Simulation summary

DFT (PBEsol) predicts that a Ti-for-Si substitution (Ti_Si) in alpha-FeSi₂ (1 out of 16) has a D(E) averaged from about 0.4 eV below to about 0.4 eV above EF of 0.436 states/eV per atom.
HSEsol gives Hf₂CrIn [P4/mmm] a D(E) averaged from about 0.4 eV below to about 0.4 eV above EF of 0.433 states/eV per atom.
r2SCAN meta-GGA gives ordered ZrMoSi₀.₅Ge₀.₅ [P2₁/m] a D(E) averaged from about 0.4 eV below to about 0.4 eV above EF of 0.437 states/eV per atom and a ΔH_mix relative to ZrMoSi (Pnma) and ZrMoGe (Pnma) of -1.062 meV per atom.
DFT-LDA predicts that NiAs-type AlAs [P6₃/mmc] (remark: doubtful) has a D(E) averaged from about 0.4 eV below to about 0.4 eV above EF of 0.276 states/eV per atom.
r2SCAN meta-GGA gives a Sc-for-Ta substitution (Sc_Ta) in TiAl3-type TaPd₃ (Sc doping level: 20%) a D(E) averaged from about 0.4 eV below to about 0.4 eV above EF of 0.373 states/eV per atom.
HSE06 hybrid DFT predicts that a neutral Ti-site vacancy (V_Ti) (site 2 of 2) in Ti₄C₂AsP [P6̄m2] (32-site supercell) has a D(E) averaged from about 0.4 eV below to about 0.4 eV above EF of 0.378 states/eV per atom.
HSE12s predicts that a neutral Pt-site vacancy (V_Pt) (5-fold site) in CaPt₂ZnSi [P4/nmm] (30-site supercell) has a D(E) averaged from about 0.4 eV below to about 0.4 eV above EF of 0.408 states/eV per atom.
DFT-LDA gives Ta2Nb3Ru5 [P2/m] a D(E) averaged from about 0.4 eV below to about 0.4 eV above EF of 0.624 states/eV per atom.
DFT (PBEsol) predicts that a neutral Pd antisite on the Sn site (Pd_Sn) in PdSn₂ [Fm3̄m] (24-site supercell) (remark: doubtful) has a D(E) averaged from about 0.4 eV below to about 0.4 eV above EF of 0.442 states/eV per atom.
HISS gives a Li-for-Zn substitution (Li_Zn) in ordered Mg₂.₅Zn₀.₅Ga [P6₃/mmc] (1 out of 6) a D(E) averaged from about 0.4 eV below to about 0.4 eV above EF of 0.234 states/eV per atom.
r²SCAN+SOC gives a neutral Zr antisite on the In site (Zr_In) in Zr₄Au₃In [P4/mmm] (32-site supercell) a D(E) averaged from about 0.4 eV below to about 0.4 eV above EF of 0.952 states/eV per atom.
vdW-DF3-opt1 gives Ta₂Nb₂Pt₅ [Immm] a D(E) averaged from about 0.4 eV below to about 0.4 eV above EF of 0.915 states/eV per atom.